Computed values

Q: What does PBEsol on HSE06 geometries give for a substitutional Al impurity at the Zr site neighboring a substitutional N impurity at the O site (Al$_{Zr}$–N$_{O}$) in monoclinic ZrO$_2$ (P2$_1$/c) (charge -1, spin 1/2, on the O site with 3 Zr at a mean 2.09 Å, about C1 symmetry, nucleus: Zr with 6 O at 2.04 to 2.29 Å and 1 N at 2.20 Å, 2.2 Å from the atom with the most spin) (remark: this charge is never the stable one)?
A: The quadrupole coupling eQVzz/h of ⁹¹Zr is -23.0 MHz and the net spin on the atom (in its Voronoi cell) is 0.003 electrons.